Simulation summary

Compound	Space group	Method	Plasma energy ħω_p [eV]	Fermi-surface rms average of v_F [×10⁵ m/s]	Product of resistivity and mean free path [×10⁻¹⁶ Ω m²]	Minimum unscreened plasma frequency [eV]	Maximum plasma energy ħω_p [eV]	ρλ along the most favorable axis [×10⁻¹⁶ Ω m²]
SrMgGe3	Cmcm, no. 63	r2SCAN	4.13	7.35	21.9	3.30	4.68	16.6
Sr2NiPd4As3	P-4m2, no. 115	r2SCAN	3.35	3.83	18.0	2.26	3.77	14.7